Task: estimate the PBE0-D3(BJ)/SMD//B3LYP-D4 result for the Si–N bond-breaking reaction of Si(NH2)2F-NHSiH3 (a cluster representing silicon nitride) with HF and acetic acid in water (extra explicit H2O: 3, etchant: 1 mol/L, preassociated, mechanism: associative) (remark: this method missed its lab check; the change with temperature is unreliable; probably overstates the barrier, as another protonated group would leave first; ωB97M-V's Si-N barriers are far below those from measured etch rates).
Answer: log10 of the Eyring rate per bond in s⁻¹ (80 °C, 1 mol/L of preassociated etchant) 6.1

Task: estimate the LC-ωPBE-D3(BJ)/SMD//B3LYP-D4 result for B–O bond scission by H3PO4(aq) in the BF2-OSi(OH)3 cluster model of borosilicate glass (3 additional explicit water molecules, 1 M etchant, associative mechanism) (remark: this method missed its lab check; the change with temperature is unreliable; rough, as its top isn't a saddle).
Answer: log10 of the Eyring rate per bond in s⁻¹ (80 °C, 1 mol/L of etchant) 1.1 and log10 of the Eyring rate per bond in s⁻¹ (160 °C, 1 mol/L of etchant) 3.4

Task: estimate the LC-ωPBE-D3(BJ)/SMD//B3LYP-D4 result for aqueous-phase Si–N bond breaking by H2SO4 in silicon nitride modeled by the Si(NHSiH3)3-NH2 cluster (extra explicit H2O: 3, etchant: 1 mol/L, preassociated, mechanism: associative) (remark: this method missed its lab check; the change with temperature is unreliable; ωB97M-V's Si-N barriers are far below those from measured etch rates).
Answer: log10 of the Eyring rate per bond in s⁻¹ (80 °C, 1 mol/L of preassociated etchant) 8.6 and log10 of the Eyring rate per bond in s⁻¹ (160 °C, 1 mol/L of preassociated etchant) 9.2

Task: estimate the r2SCAN-D4/SMD//B3LYP-D4 result for water-induced Ge–Si bond scission in aqueous GeH(OH)2-SiH3 (a molecular model of SiGe) (in neat water with 3 additional explicit waters, direct route without adduct formation) (remark: this method missed its lab check; the change with temperature is unreliable; ωB97M-V's barriers for Ge and SiGe are far above those from measured etch rates).
Answer: log10 of the Eyring rate per bond in s⁻¹ (80 °C, in pure water) -11.1 and log10 of the Eyring rate per bond in s⁻¹ (160 °C, in pure water) -8.3

Task: estimate the DLPNO-CCSD(T)/CBS//B3LYP-D4 plus ωB97M-V/SMD solvation result for the aqueous cleavage of the Si-N bond of Si(NH2)2F-NHSiH3 (a cluster model of silicon nitride) by HCl (3 further explicit waters, etchant at 1 mol/L, its parts already together, associative path) (remark: this method missed its lab check; the change with temperature is unreliable; probably overstates the barrier, as another protonated group would leave first; ωB97M-V's Si-N barriers are far below those from measured etch rates).
Answer: log10 of the Eyring rate per bond in s⁻¹ (80 °C, 1 mol/L of preassociated etchant) -4.6

Q: What does PBE0-D3(BJ)/SMD//B3LYP-D4 give for the aqueous cleavage of the P-O bond of PO(OH)2-OSi(OH)3 (a cluster model of phosphosilicate glass) by water (helped by H3PO4) (3 additional explicit water molecules, 1 M etchant, associative mechanism) (remark: this method missed its lab check; the change with temperature is unreliable)?
A: The log10 of the Eyring rate per bond in s⁻¹ (80 °C, 1 mol/L of etchant) is -3.2 and the log10 of the Eyring rate per bond in s⁻¹ (160 °C, 1 mol/L of etchant) is -1.9.

Task: estimate the DLPNO-CCSD(T)/CBS//B3LYP-D4 plus ωB97M-V/SMD solvation result for the aqueous cleavage of the Si-O bond of Si(NH2)2(OH)-OSiH3 (a cluster model of silicon oxynitride) by F⁻ (3 further explicit waters, etchant at 1 mol/L, associative path) (remark: this method missed its lab check; the change with temperature is unreliable).
Answer: log10 of the Eyring rate per bond in s⁻¹ (80 °C, 1 mol/L of etchant) 0.6

Task: estimate the DLPNO-CCSD(T)/CBS//B3LYP-D4 plus ωB97M-V/SMD solvation result for Si–C bond cleavage by aqueous OH⁻ in the low-k organosilicate cluster model Si(OSiH3)3-CH3 (3 additional explicit water molecules, 1 M etchant, associative mechanism) (remark: this method missed its lab check; the change with temperature is unreliable; B3LYP-D4 and ωB97M-V disagree, so the saddle may be misplaced).
Answer: log10 of the Eyring rate per bond in s⁻¹ (80 °C, 1 mol/L of etchant) -9.4

Task: estimate the r2SCAN-D4/SMD//B3LYP-D4 result for Si-Sn bond breaking by HF(aq) in SiGeSn modeled as a SiH3-SnH3 cluster (3 additional explicit water molecules, 1 M etchant, associative mechanism) (remark: this method missed its lab check; the change with temperature is unreliable; rough, as its top isn't a saddle).
Answer: log10 of the Eyring rate per bond in s⁻¹ (80 °C, 1 mol/L of etchant) 0.5

Q: What does DLPNO-CCSD(T)/CBS//B3LYP-D4 plus ωB97M-V/SMD solvation give for acidic B–O hydrolysis by H3O⁺(aq) in borosilicate glass modeled as the B(OH)2–OSi(OH)3 cluster (1 further explicit water, etchant at 1 mol/L, associative path) (remark: this method missed its lab check; the change with temperature is unreliable; with so few waters the separated reactants lie too high, so the etchant seems too reactive)?
A: The log10 of the Eyring rate per bond in s⁻¹ (80 °C, 1 mol/L of etchant) is -0.2 and the log10 of the Eyring rate per bond in s⁻¹ (160 °C, 1 mol/L of etchant) is 0.7.

Task: estimate the r2SCAN-D4/SMD//B3LYP-D4 result for Ge–Si bond oxidation in GeH3-SiH3 (SiGe model cluster) by aqueous HO2⁻ (explicit solvation by 3 extra waters, 1 molar etchant, oxidation in more than one elementary step) (remark: this method missed its lab check; the change with temperature is unreliable; ωB97M-V's barriers for Ge and SiGe are far above those from measured etch rates).
Answer: log10 of the Eyring rate per bond in s⁻¹ (80 °C, 1 mol/L of etchant) 7.0

Task: estimate the LC-ωPBE-D3(BJ)/SMD//B3LYP-D4 result for the aqueous cleavage of the Si-O bond of Si(NHSiH3)(OSiH3)(OH)-OSiH3 (a cluster model of silicon oxynitride) by HF (3 further explicit waters, etchant at 1 mol/L, associative path) (remark: this method missed its lab check; the change with temperature is unreliable).
Answer: log10 of the Eyring rate per bond in s⁻¹ (80 °C, 1 mol/L of etchant) 2.8

Task: estimate the ωB97M-V/C-PCM//B3LYP-D4 result for the aqueous cleavage of the Ge-Ge bond of GeH2(GeH3)-GeH3 (a cluster model of germanium) by H3PO4 (3 further explicit waters, etchant at 1 mol/L, direct path with no adduct) (remark: this method missed its lab check; the change with temperature is unreliable; ωB97M-V's barriers for Ge and SiGe are far above those from measured etch rates).
Answer: log10 of the Eyring rate per bond in s⁻¹ (80 °C, 1 mol/L of etchant) -15.7 and log10 of the Eyring rate per bond in s⁻¹ (160 °C, 1 mol/L of etchant) -12.2

Q: What does LC-ωPBE-D3(BJ)/SMD//B3LYP-D4 give for the aqueous cleavage of the Hf-O bond of Hf(OH)3-OZr(OH)3 (a cluster model of doped or mixed HfO2) by F⁻ (with 3 extra explicit water molecules and 1 M etchant, route where the new group first attaches to the metal) (remark: this method missed its lab check; the change with temperature is unreliable; the metal has fewer neighbors than in many solids, so may react far more easily than its film; the metal may hold too few waters; ωB97M-V's barriers on metals are below measured ones; forms with a further bridge, which can be much lower, were left out)?
A: The log10 of the Eyring rate per bond in s⁻¹ (80 °C, 1 mol/L of etchant) is 3.8.

Task: estimate the LC-ωPBE-D3(BJ)/SMD//B3LYP-D4 result for the aqueous cleavage of the Ge-O bond of GeCl2(OH)-OGeH3 (a cluster model of GeO2) by H2O2 (keeping its O-O bond) (3 further explicit waters, etchant at 1 mol/L, associative path) (remark: this method missed its lab check; the change with temperature is unreliable).
Answer: log10 of the Eyring rate per bond in s⁻¹ (80 °C, 1 mol/L of etchant) 2.0

Task: estimate the ωB97M-V/C-PCM//B3LYP-D4 result for ethylenediamine-promoted Si–O bond hydrolysis of the SiO2 cluster model Si(OSiH3)2(OH)-OSiH3 in water (3 additional explicit water molecules, 1 M etchant, associative mechanism) (remark: this method missed its lab check; the change with temperature is unreliable).
Answer: log10 of the Eyring rate per bond in s⁻¹ (80 °C, 1 mol/L of etchant) 3.3